Calculated properties

rhombohedral CaO2Sr in R-3m, no. 166 / DFT-LDA / electron effective mass: 0.51 m_0
tetragonal HfS8Zr3 in P-4m2, no. 115 / WC / electron effective mass: 0.18 m_0
orthorhombic Ba2O6ScTa in Pmm2, no. 25, (010)-plane biaxial strain: -2% / DFT (PBEsol) (remark: doubtful) / electron effective mass: 0.41 m_0
LuScSi2O7 in C2, +0.8% biaxial strain in the (010) plane / DFT (PBEsol) (remark: doubtful: the differences between the cells may be largely numerical noise or rounding) / electron effective mass: 2.18 m_0